First-principles data

compound & system & method & remark & shortest distance from the molecule's Mo to the surface's O [Å] & shortest distance from the molecule's N to the surface's Co [Å] & elongation of the molecule's most stretched Mo-N bond on adsorption [%] & net Bader charge of the adsorbed molecule [e] \\
\hline
wurtzite-structure (B4) CoO(0001) with 5.7 bridging OH per nm², standing in for the native oxide of cobalt & tetrakis(dimethylamido)molybdenum adsorbed, surface cell area 1.40 nm² & r2SCAN+rVV10 & an electron probably moves on adsorption; includes a rearrangement of the surface & 2.11 & 2.06 & 16 & 0.47 \\